Calculated properties

Compound & Symmetry & Functional & σ_abs/V for a small spherical nanoparticle in water at λ = 400–700 nm [μm²/μm³] & σ_abs/V for a small spherical nanoparticle in water at λ = 700–1350 nm [μm²/μm³] \\
\hline
Sn3Ba2 & #64 & r2SCAN & 15 & 4.1 \\
AgMgCa2 & #123 & r2SCAN & 39 & 6.9 \\
Au3Cu12Pd & #123 & r2SCAN & 25 & 2.5 \\
HfCuAl2 & Cmcm & r2SCAN & 13 & 5.4 \\
AuBiSe & #156 & r2SCAN+rVV10 & 8.0 & 1.6 \\
YTi2Pd9 & P4/mmm & r2SCAN & 8.9 & 1.9 \\
ErFe4B & P6/mmm & r2SCAN & 15 & 4.4 \\
SnPd2Ca2 & #15 & r2SCAN & 28 & 5.8 \\